Simulation summary

With MACE-MPA-0 (machine-learned potential), we obtain for trigonal Hf$_{2}$GeO$_{6}$ (P$\bar{3}$m1) a volume per atom of 10.4 Å3/atom.